DFT results

a free-standing (112) film of 7 cation layers cut from tetragonal (P42/nmc) HfO2, indexed on a 3.6 × 3.6 × 5.2 Å cell, bare by r²SCAN+rVV10 (remark: not checked against measurements; the film left that phase as it relaxed, and what it became depends on the search; the k-mesh can miss a band edge) → ionization energy of the surface with the higher vacuum level 6.71 eV, ionisation energy I measured to the lower of the slab's two vacuum levels 6.53 eV, electron affinity referenced to the higher of the slab's two vacuum levels 2.45 eV, electron affinity Eea of the termination with the lower vacuum energy 2.28 eV, computed band gap (counting any surface states) 4.25 eV
antipolar o-ZrO2 (100) film (Pbca, freestanding, 6 cation layers thick), 1 adsorbed HCl per face per 27 Å² surface unit cell, indices based on a 10.1 × 5.3 × 5.1 Å unit cell by r²SCAN+rVV10 (remark: not checked against measurements; sensitive to the arrangement of H; the k-mesh can miss a band edge) → ionisation potential averaged over the two faces 7.80 eV, average electron affinity (EA) of the top and bottom surfaces 4.03 eV, computed band gap (counting any surface states) 3.78 eV
Pca2_1 Hf0.5Zr0.5O2 (101) slab in vacuum (8 cation layers), P ∥ c, alternating Hf/Zr planes, 1×2 cell, 3 adsorbed F⁻ (+ face) and 3 O → F (− face) per 74 Å² by one-shot HSE06 on r²SCAN+rVV10 orbitals and geometries (remark: this method missed its lab check; the k-mesh can miss a band edge) → depth of the bulk valence band maximum below the vacuum level of the positive polar face 8.34 eV, bulk-based ionization potential (IP) of the negative polar face 8.03 eV